Formula  Symmetry  System  Theory  Remark  Result
Mo2WTaP4  Pmm2, No. 25  arsenic-on-phosphorus substitution (next to 2 Mo and 4 W), -0.8% biaxial strain in the (001) plane (indexed on the ordered cell), 25% As doping  GGA-PBE  -  electronic DOS in a window of about ±0.4 eV centered on the Fermi energy 0.381 states/eV per atom
Nb3Zr2SiCN3  Cm, No. 8  -  GGA-PBE  -  electronic DOS in a window of about ±0.4 eV centered on the Fermi energy 0.367 states/eV per atom
SnIn  P4/mmm, No. 123  -  revPBE  -  electronic DOS in a window of about ±0.4 eV centered on the Fermi energy 0.536 states/eV per atom
Si2CGe  Cm, No. 8  antimony-on-germanium substitution (site 3 of 4), 1/8 substitution  r²SCAN  -  electronic DOS in a window of about ±0.4 eV centered on the Fermi energy 0.145 states/eV per atom
Mn2ZnS4  I41/amd, No. 141  indium-on-zinc substitution, 1/4 substitution  GGA-PBEsol  -  electronic DOS in a window of about ±0.4 eV centered on the Fermi energy 0.591 states/eV per atom; spin polarisation of the electronic states near the Fermi level -70.08 %; total spin moment per cell 15.22 μ_B; largest atomic spin magnetic moment 1.865 μ_B
Ge7C  P3m1  -  DFT-LDA  -  electronic DOS in a window of about ±0.4 eV centered on the Fermi energy 0.117 states/eV per atom
In3Cu3VTi  P4mm, No. 99  -  SCAN  -  electronic DOS in a window of about ±0.4 eV centered on the Fermi energy 0.670 states/eV per atom
LiB2C4  Cmmm, No. 65  neutral carbon-on-boron antisite defect, cell size N_atoms = 28  SCAN  -  electronic DOS in a window of about ±0.4 eV centered on the Fermi energy 0.125 states/eV per atom
body-centered cubic titanium  -  -  DFT-LDA  -  electronic DOS in a window of about ±0.4 eV centered on the Fermi energy 2.282 states/eV per atom
NbTa2Hf2C5  Cm, No. 8  neutral hafnium-on-tantalum antisite defect (site 1 of 2), cell size N_atoms = 30  GGA-PBE  doubtful: it relaxed to a cell whose proportions differ from the given one's by over 8%  electronic DOS in a window of about ±0.4 eV centered on the Fermi energy 0.272 states/eV per atom
C14 Laves phase Li2Ca  P63/mmc, No. 194  -  r²SCAN  -  electronic DOS in a window of about ±0.4 eV centered on the Fermi energy 0.647 states/eV per atom
AuCuY2  Fm-3m, No. 225  -  r²SCAN  -  electronic DOS in a window of about ±0.4 eV centered on the Fermi energy 0.600 states/eV per atom; excess enthalpy over a mechanical mixture of Pm-3m YCu and Pm-3m YAu -0.684 meV atom⁻¹
BiCu  P63/mmc  neutral Bi vacancy, 32-atom cell  GGA-PBEsol  doubtful  electronic DOS in a window of about ±0.4 eV centered on the Fermi energy 0.397 states/eV per atom
ordered Zr0.5Ti0.5Si  Pmc21, No. 26  neutral titanium-on-zirconium antisite defect, cell size N_atoms = 32  GGA-PBE  -  electronic DOS in a window of about ±0.4 eV centered on the Fermi energy 0.381 states/eV per atom
SnCu3  P63/mmc, No. 194  -  r2SCAN+SOC  -  electronic DOS in a window of about ±0.4 eV centered on the Fermi energy 0.269 states/eV per atom
Rh2Ba  Fd-3m, No. 227  neutral rhodium vacancy, cell size N_atoms = 24  GGA-PBEsol  doubtful: the average over energy may be far from the value at the Fermi level itself, and can even change the other way  electronic DOS in a window of about ±0.4 eV centered on the Fermi energy 1.339 states/eV per atom